At the optB88-vdW//r2SCAN+rVV10 level, the reaction [CH2O3S]H* + RuO4 → [CH2O3S]ORuO2(OH)* at a full inhibitor layer of methanesulfonic acid (bound by MeSO3H + OH* → CH3SO3* + H2O; 3.4 per nm²), less one molecule per cell, on amorphous SiO₂ with 4.1×10¹⁴ OH/cm² (1.45 nm² cell) (remark: not checked against measurements; an unconfirmed saddle; one patch of a glass that a learned potential made; the slab has a lower form) shows an ETS relative to the separated reactants of 0.85 eV and a reaction barrier from the adsorbed state of 1.52 eV.
At the HSE06 ΔSCF on r2SCAN+rVV10 geometries level, a Zr atom (in C6H17N2OZr; bonded to 2 N and O, and to 2 O of the surface) of the adsorbed product of the step O-Zr(NEtMe)3* + H2O → O-Zr(NEtMe)2(OH)* + HNEtMe (earlier: Zr(NEtMe)4 binds at O-H and loses NEtMe as HNEtMe) on amorphous InGaZnO4 with 6.9 OH per nm² (coverage 0.86 per nm²) (remark: not checked against measurements; one small patch, and a learned potential made the glass; the surface is metastable, as it has a lower form; the product may have lower forms; less sure for a transition metal in a compound) shows a core-level Zr 3d5/2 binding-energy shift (relative to Zr bonded to 4 N in gaseous Zr(NEtMe)4) of 0.68 eV.